Calculated properties

With RPBE//rev-vdW-DF2, we obtain for the reaction Ni(CH3N(CH3)CH2CHN(CH3)CH3)Cl2* → NiCl2* + CH3N(CH3)CH2CHN(CH3)CH3* on Ni-terminated δ-Ni2Si(100) (axes b < a < c) (remark: the barrier may be far too high, as the path may not begin at the reactant's lowest pose) a forward activation barrier from the adsorbed reactant of 0.30 eV.
With RPBE//rev-vdW-DF2, we obtain for NH_ads → H_ads + N_ads on NbSi2(10-12), Si-terminated (remark: the surface itself rearranges) a forward activation barrier from the adsorbed reactant of 1.42 eV.
Calculations on CH3C(CH2)CH3* → CH3C(CH)CH3* + H* on Rh(111) with RPBE//rev-vdW-DF2 yield a forward activation barrier from the adsorbed reactant of 0.45 eV and a saddle-point energy with respect to the gaseous reactant of 0.48 eV.
With optB88-vdW//rev-vdW-DF2, we obtain for the reaction Al(CH3CH(CH2)CH3)(iPr-amd)* → Al(CH3CH(CH2)CH3)* + iPr-amd* on Al-terminated θ-CuAl2(001) (iPr-amd: N,N'-diisopropylacetamidinate) (remark: the same calculation in rev-vdW-DF2 missed its lab check; the saddle has no imaginary mode on a rigid slab; DFT didn't follow the whole path) a forward activation barrier from the adsorbed reactant of 1.16 eV.
Calculations on CCCC* → CCC* + C* on Al/Rh-terminated RhAl(110) with RPBE//rev-vdW-DF2 yield a forward activation barrier from the adsorbed reactant of 2.34 eV.
With rev-vdW-DF2, we obtain for SiO_ads → O_ads + Si_ads on RuAl(100), Al-terminated (remark: this method missed its lab check) a forward activation barrier from the adsorbed reactant of 0.97 eV and a saddle-point energy with respect to the gaseous reactant of -1.54 eV.
Calculations on the reaction CF2O* → CFO* + F* on Ru(0001) with RPBE//rev-vdW-DF2 yield a forward activation barrier from the adsorbed reactant of 0.10 eV and a saddle-point energy with respect to the gaseous reactant of 0.11 eV.
Calculations on the reaction Ta(C2H5)F4* → Ta(C2H4)F4* + H* on Al-terminated Al3Ta(110) with RPBE//rev-vdW-DF2 (remark: the barrier may be too low, as DFT didn't follow the whole path) yield a forward activation barrier from the adsorbed reactant of 0.77 eV.
With optB88-vdW//rev-vdW-DF2, we obtain for the reaction Sc(MeCp)* → Sc(cyclo[C(CH2)CHCHCHCH])* + H* on Al/Sc-terminated Al3Sc(111) (remark: the same calculation in rev-vdW-DF2 missed its lab check; the barrier may be too low, as DFT didn't follow the whole path) a forward activation barrier from the adsorbed reactant of 1.03 eV.
Calculations on dissociation of adsorbed CH3CHCH into CH2CHCH* and H* on Si-terminated NiSi2(111) with optB88-vdW//rev-vdW-DF2 (remark: the same calculation in rev-vdW-DF2 missed its lab check) yield a forward activation barrier from the adsorbed reactant of 1.11 eV.
With r2SCAN+rVV10//rev-vdW-DF2, we obtain for CHCHCHCH* → CHCHCHC* + H* on the Si-terminated tetragonal MoSi2(112) surface (remark: the same calculation in rev-vdW-DF2 missed its lab check) a forward activation barrier from the adsorbed reactant of 0.98 eV.
With rev-vdW-DF2, we obtain for the reaction Ti(C2H4)CpCl2* → TiCpCl2* + C2H4* on Al-terminated Al3Ti(110) (remark: this method missed its lab check) a forward activation barrier from the adsorbed reactant of 0.55 eV.